First-principles data

CdLiKTe2 (No. 119) by DFT (r2SCAN) → electronic contribution to the dielectric constant from r2SCAN 5.46
ZnK2Si2O6 (No. 20) by DFT (r2SCAN) → electronic contribution to the dielectric constant from r2SCAN 2.55
monoclinic strontium aluminate by DFT (r2SCAN) → electronic contribution to the dielectric constant from r2SCAN 2.75
breyite (calcium metasilicate) (No. 2) by DFT (r2SCAN) → electronic contribution to the dielectric constant from r2SCAN 2.80
Sn2Te5 (No. 12) by DFT (r2SCAN) → electronic contribution to the dielectric constant from r2SCAN 18.09
La2MgTiO6 (lanthanum magnesium titanate) (No. 14) by DFT (r2SCAN) → electronic contribution to the dielectric constant from r2SCAN 4.82
Ba4HfAs4 (P42/nmc) by DFT (r2SCAN) → electronic contribution to the dielectric constant from r2SCAN 7.65
InAuZr (No. 216) by DFT (r2SCAN) → electronic contribution to the dielectric constant from r2SCAN 20.70
MgCN2 (magnesium cyanamide) (No. 166) by DFT (r2SCAN) → electronic contribution to the dielectric constant from r2SCAN 3.21
Na2BaSiS4 (I-42m) by DFT (r2SCAN) → electronic contribution to the dielectric constant from r2SCAN 3.95
BaTi2O5 (barium dititanate) (No. 62) by DFT (r2SCAN) → electronic contribution to the dielectric constant from r2SCAN 4.37
CuTmO2 (No. 166) by DFT (r2SCAN) → electronic contribution to the dielectric constant from r2SCAN 4.68
tolovkite (IrSbS) (P213) by DFT (r2SCAN) → electronic contribution to the dielectric constant from r2SCAN 14.47
AgIn5Te8 (P-42m) by DFT (r2SCAN) → electronic contribution to the dielectric constant from r2SCAN 9.06
α-Zr2O(PO4)2 (C2/m) by DFT (r2SCAN) → electronic contribution to the dielectric constant from r2SCAN 3.23
K2Te3 (Cmc21) by DFT (r2SCAN) → electronic contribution to the dielectric constant from r2SCAN 10.63